{"formula": "amorphous form of InGaZnO₄", "case": "O atom (neighbours Ga at 1.91 Å (which has 4 O), Zn at 1.93 Å (4 O), Zn at 2.13 Å (4 O), In at 2.18 Å (3 O); 2.52 Å from the defect) at an O vacancy (charge 0; the missing O was bonded to 3 In and 1 Zn; nearest metals In at 1.3 Å, In at 2.1 Å, Zn at 2.2 Å, In at 2.9 Å and Ga at 3.0 Å), broadening = 1 eV, energy calibrated to expt. ZnO peak", "xc": "r2SCAN with a full core hole", "remark": "such values missed their lab check; a learned potential made the glass", "onset of the O K-edge absorption (where the cross-section reaches 0.25 Mb) [eV]": 531.94, "centroid of the O K-edge absorption (over 528 to 548 eV) [eV]": 538.46, "peak energy of the O K-edge absorption (1st of 3 peaks) [eV]": 534.2, "peak energy of the O K-edge absorption (2nd of 3 peaks) [eV]": 535.8, "peak energy of the O K-edge absorption (3rd of 3 peaks) [eV]": 537.5}
{"formula": "amorphous SiO₂ surface with an OH density of 4.1 nm⁻²", "case": "reaction O-[C4H12NSi]* + HfCl4 → O-HfCl3* + [C4H12NSi]Cl at a full inhibitor layer of bis(dimethylamino)dimethylsilane (bound by SiMe2(NMe2)2 + H* → SiC4H12N* + C2H7N; 2.1 per nm²), 1.45 nm² surface unit cell, gas-phase pressure of 10 Pa", "xc": "transition-state theory on optB88-vdW//r2SCAN+rVV10", "remark": "not checked against measurements; from a constrained structure, not a true saddle; one patch of a glass that a learned potential made; the slab has a lower form; with estimated vibrations", "log10 of the rate constant of the reaction from the adsorbed state in s⁻¹ (250 °C)": 0.8}
{"formula": "thermal ALD of Ru on Ru(10-11) from RuO4, then N2H4", "case": "doses: 10 Pa for 2 s then 100 Pa for 10 s, with 5 s purges", "xc": "a mean-field microkinetic model on r2SCAN+rVV10//rev-vdW-DF2 (worse than guessing on published processes)", "remark": "this model missed its lab check; temperatures at which the model couldn't be solved count as giving no growth", "lowest temperature of the ALD window (scanned from 50 to 400 °C) [°C]": 350, "highest temperature of the ALD window (scanned from 50 to 400 °C) [°C]": 400}